First-principles data

A Cl atom (in BCl2; bonded to B, and to 2 Hf of the surface) of reacted BCl3 (split into BCl2 (on Hf and O) and Cl (on Hf)) on bare monoclinic-phase HfO2 (001) substrate (adsorption density 0.95 nm⁻²) was studied in PBEsol ΔSCF on r2SCAN+rVV10 geometries (remark: its lab check passed, but had no case like this; the surface is metastable, as it has a lower form; other products may be lower), where its Cl 2p3/2 binding energy (referenced to the vacuum level of the adsorbate-free surface, calibrated to one measured line) equals 205.09 eV.

A Cl atom (in Cl4Mo; bonded to Mo; one of 2 alike) of the adsorbed product of the step O-H* + MoCl5 → O-MoCl4* + HCl on α-cristobalite SiO2(101) with 4.9 single silanols per nm² (coverage 0.61 per nm²) was studied in r2SCAN ΔSCF on r2SCAN+rVV10 geometries (remark: its lab check passed, but had no case like this; the product may have lower forms), where its Cl 2p3/2 binding energy (referenced to the vacuum level of the adsorbate-free surface, calibrated to one measured line) equals 205.42 eV.

Within HSE06 ΔSCF on r2SCAN+rVV10 geometries, a Cl atom (in AlCl2; bonded to Al, and to Al of the surface) of reacted AlCl3 (split into AlCl2 (on Al and F) and Cl (on Al)) on AlN(0001) with 75% F coverage relative to the top-layer Al sites (adsorption density 1.00 nm⁻²) (remark: its lab check passed, but had no case like this; the slab has an unscreened polarization field; the slab's own field lowers the top's lines by roughly 0.55 eV against the substrate's; other products may be lower) is found to have a Cl 2p3/2 binding energy (referenced to the vacuum level of the adsorbate-free surface, calibrated to one measured line) of 206.37 eV.

A Cl atom (bonded to Hf, and to Mo of the surface) of intact adsorbed HfCl4 on O-covered Mo(110) (0.50 ML, threefold sites, 2×1) (adsorption density 0.89 nm⁻²) was studied in PBEsol ΔSCF on r2SCAN+rVV10 geometries (remark: its lab check passed, but had no case like this; at best metastable, as a reacted form is lower), where its Fermi-referenced Cl 2p3/2 XPS binding energy calibrated to a single measured peak equals 198.97 eV.

A Cl atom (bonded to 3 Ru of the surface; one of 2 alike) of reacted GaCl3 (split into ClGa (on Ru) and 2 × Cl (on Ru)) on Ru(0001), with a quarter layer of O in hcp hollows (2×2) (coverage 0.99 per nm²) was studied in RPBE ΔSCF on r2SCAN+rVV10 geometries (remark: its lab check passed, but had no case like this; other products may be lower), where its Fermi-referenced Cl 2p3/2 XPS binding energy calibrated to a single measured peak equals 198.70 eV.

A Cl atom (bonded to Si) of intact adsorbed SiH2Cl2 on amorphous InGaZnO4 surface at a coverage of 6.9 OH per nm² (adsorption density 0.86 nm⁻²) was studied in HSE06 ΔSCF on r2SCAN+rVV10 geometries (remark: its lab check passed, but had no case like this; one small patch, and a learned potential made the glass; the surface is metastable, as it has a lower form; at best metastable, as a reacted form is lower), where its Cl 2p3/2 binding energy (referenced to the vacuum level of the adsorbate-free surface, calibrated to one measured line) equals 204.51 eV.

Within PBEsol ΔSCF on r2SCAN+rVV10 geometries, a Cl atom (bonded to Zr of the surface; accepting an H bond from O; one of 2 alike) of reacted SiH2Cl2 (split into SiH2 (on O) and 2 × Cl (on Zr)) on hydroxylated m-ZrO2(-111) slab with 4.5 bridge-bonded OH per nm² of surface (adsorption density 0.75 nm⁻²) (remark: its lab check passed, but had no case like this; other products may be lower) is found to have a Cl 2p3/2 binding energy (referenced to the vacuum level of the adsorbate-free surface, calibrated to one measured line) of 202.35 eV.

A Cl atom (bonded to 3 Ta of the surface) of reacted HCl (split into Cl (on Ta) and H (on Ta)) on clean Ta(110) surface (adsorption density 0.81 nm⁻²) was studied in r2SCAN ΔSCF on r2SCAN+rVV10 geometries (remark: other products may be lower), where its Fermi-referenced Cl 2p3/2 XPS binding energy calibrated to a single measured peak equals 199.79 eV.